r²SCAN+U and HSE06 predicts that BaMoSbO6 (space group P312) (remark: signs depend on the cell's orientation) has a piezo constant e14 of 0.06 C/m2 and a piezo constant e22 of -0.04 C/m2. HSE06 + spin-orbit coupling predicts that holes in CsMnO4 (space group Pnma) (remark: The holes are so heavy that they may hop rather than move in bands, which the calculation assumes) has a thermopower S with 1e+18 carriers/cm³ at 900 K of 902 μV K⁻¹, a thermopower S with 1e+19 carriers/cm³ at 900 K of 704 μV K⁻¹, a thermopower S with 1e+20 carriers/cm³ at 900 K of 506 μV K⁻¹ and a thermopower S with 1e+21 carriers/cm³ at 900 K of 307 μV K⁻¹. PBEsol + spin-orbit coupling predicts that CuAgAu2 (space group P4/mmm) has a ħω_max of 25 meV. r²SCAN+U predicts that CoGe2F6 (space group C2/c) has a magnetic moment per atom of 0.33 μB per atom. DFT-r2SCAN gives Si3As4 (space group P-43m) (at 300 K) a cutoff frequency for 50% of the phonon heat transport of 69 cm^-1 and a cutoff frequency for 90% of the phonon heat transport of 140 cm^-1. DFT-r2SCAN predicts that La3FeAlS7 (space group P6_3) has a root-mean-square displacement of La along one axis at 0 K of 0.038 Å, a root-mean-square displacement of Fe along one axis at 0 K of 0.051 Å, a root-mean-square displacement of Al along one axis at 0 K of 0.051 Å and a root-mean-square displacement of S along one axis at 0 K of 0.053 Å. r²SCAN+U predicts that Co2O(PO4) (space group C2/c) has an average on-site harmonic force constant for cobalt of 214 N/m, an average on-site harmonic force constant for phosphorus of 971 N/m and an average on-site harmonic force constant for oxygen of 314 N/m. r²SCAN+rVV10 and r²SCAN gives Mg2Ga2Se4S (space group P-3m1) a mean longitudinal optical phonon energy of 35 meV.